{"formula": "m-hafnium oxide", "case": "N_{O}–Ta_{Hf} pair, charge -1, spin 1/2, on the O site with 4 Hf at a mean 2.20 Å, about C1 symmetry, nucleus: Hf with 7 O at 2.05 to 2.24 Å, 3.44 Å from the atom with the most spin", "xc": "PBEsol on HSE06 geometries", "remark": "hardly checked against measurements for such a metal; the isotropic part lacks core polarization", "Hf-177 isotropic HFCC [MHz]": 23.9, "¹⁷⁷Hf anisotropic hyperfine parameter b (A∥ = a + 2b) [MHz]": -0.45}
{"formula": "ordered Hf0.5Zr0.5O2", "sg": "Pc", "case": "Al_{Hf}–Ti_{Hf} pair, polar orthorhombic phase, Hf and Zr in alternate (001) planes, charge 0, spin 1/2, about C1 symmetry, nucleus: Hf with 7 O at 2.05 to 2.30 Å, 3.61 Å from the atom with the most spin", "xc": "DD-PBE0 on HSE06 geometries", "remark": "a lower, rearranged state exists; the isotropic part lacks core polarization", "Hf-177 isotropic HFCC [MHz]": -7.35, "¹⁷⁷Hf anisotropic hyperfine parameter b (A∥ = a + 2b) [MHz]": 0.41}